Computed values

## NiSi (space group Pnma, no. 62), randomly distributed substitutional Ge on Si sites, 12% of Si sites, equivalent to 6.2 per 100 total lattice sites
DFT (PBEsol) results
density of states at the Fermi level: 0.27 states/(eV atom)

## amorphous InGaZnO4 (cooled at 3 K/ps), nearest metal to an H on metal at an O vacancy holding one H (charge -1; with two electrons trapped on metals)
r2SCAN ΔSCF results
remark: not checked against measurements; a learned potential made the glass; without the cell's charged background, about 0.2 eV higher per unit of positive charge; some sites may ionize in a larger cell; most sites are probably less stable than at charge +1
mean Zn 2p core-level binding-energy shift over 7 Zn sites (relative to the Zn mean in the defect-free film): 0.09 eV
lowest shift in Zn 2p core-electron binding energy (ΔCEBE) among 7 zinc sites, measured from the zinc mean in the defect-free film: -0.43 eV
Zn 2p chemical shift with respect to the average Zn 2p binding energy in the defect-free film, highest of 7 sites where that atom is zinc: 0.27 eV

## the reaction HN(CH3)2* → N(CH3)2* + H* on Si-terminated IrSi(011) (axes b < a < c)
harmonic transition-state theory on RPBE//rev-vdW-DF2 results
log10 k_f(200 °C) in s⁻¹: 6.3
log10 k_f(300 °C) in s⁻¹: 7.5
log10 k_f(400 °C) in s⁻¹: 8.3
log₁₀(k_−1/s⁻¹), reverse step, per site with θ = 1 for each reacting adsorbate, T = 300 °C: 6.8
log10 of the reactive sticking coefficient at 300 °C: -2.5

## gas-phase reaction Ga(guan) → Ga + guan, guan: N,N'-diisopropyl-2-dimethylamidoguanidinato
a collision-limit estimate on PBE0-D3(BJ) results
remark: not checked against measurements
log10(k∞,max/s⁻¹) at 200 °C: -21.7
log10(k∞,max/s⁻¹) at 300 °C: -14.9
log10(k∞,max/s⁻¹) at 400 °C: -10.1

## fluorine-passivated Si0.5Ge0.5(100)-2×1 surface with a single F bonded to every dimer atom, etch step (*Si)SiF3 → *SiF + SiF2(g) (SiF2 leaving; once the site has reacted with 2 F2), at the Si that starts bonded to F at 1.56, F at 1.58, F at 1.59 and Si at 2.34 Å, whose 1.59 Å bond breaks, whose 2.34 Å bond breaks, 1.22 nm² cell
HSE06-D3(BJ)//r2SCAN+rVV10 results
remark: its k-points omit Γ, so the gap may be too wide; one random arrangement of the alloy
calculated band gap of the thin slab before the reaction step, including surface states: 2.07 eV
vacuum-aligned HOMO level of the starting slab: -7.51 eV
LUMO level of the slab before the etch step (E_vac = 0): -5.44 eV

## BCl(NH2) + Cl⁻ channel of DEA to gaseous BCl2(NH2)
r2SCAN-D4//ωB97X-D3(BJ) results
remark: not checked against measurements
thermochemical threshold E_th(0 K): 1.46 eV

## gaseous CF2, name: difluorocarbene
CCSD(T)//ωB97X-D3(BJ) results
remark: not checked against measurements
anion VDE: 0.72 eV

## amorphous Al2O3 with 7.2 OH/nm², reaction [C2H5S]* + MoO2Cl2 → Cl* + [C2H5S]MoO2Cl at a full inhibitor layer of ethanethiol (bound by EtSH + OH* → C2H5S* + H2O; 4.5 per nm²), 1.11 nm² supercell, gas pressure 10 Pa
transition-state theory on optB88-vdW//r2SCAN+rVV10 results
remark: not checked against measurements; one patch of a glass that a learned potential made; the slab has a lower form; with estimated vibrations
activation energy of the reaction from the adsorbed state, from the local Arrhenius slope at 400 °C: 0.57 eV
base-10 logarithm of the unimolecular rate constant from the adsorbed state in s⁻¹ at 400 °C: 9.0
base-10 logarithm of the reverse rate coefficient in s⁻¹ at 400 °C: 8.7
log10 of the reaction probability per surface collision at 400 °C: -2.9

## H-covered GaN(0001), reaction H* → H(g) (desorption of a radical) at a surface Ga atom, H on three top atoms in four, 1.05 nm² cell
RPBE//r2SCAN+rVV10 results
remark: not checked against measurements
desorption reaction energy: 3.33 eV

## fcc Cu(100) roughened by a two-layer-high mound of about one monolayer of its own atoms, 102 Å² surface supercell
LAK + Boltzmann transport results
remark: the same calculation in r2SCAN missed its lab check
surface diffuseness 1 − p (0 = fully specular): 0.758
resistivity increase due to surface scattering times film thickness, per surface, for thick films: 8.64 μΩ cm nm

## atomic bromine adsorbed as a layer on Mo(111), 1.2 nm² of surface per periodic cell
r2SCAN+rVV10//rev-vdW-DF2 results
remark: lies above a mixture of thinner and denser layers in rev-vdW-DF2
mean formation energy per adsorbate at 2.5 per nm², against Br2(g): -3.21 eV

## 1.9 HCl/nm² adsorbed on hydroxylated monoclinic HfO2(001) with an initial bridging-OH coverage of 7.6 nm⁻², simulation cell with a 1.05 nm² cross-section parallel to the surface
r2SCAN+rVV10 results
remark: from a provisional projection
average ICOHP of the Cl-Hf bonds for added Cl coordinated to 1 Hf: -3.58 eV
mean chlorine–hafnium bond order (ICOBI) for added chlorine bound to 1 Hf: 0.56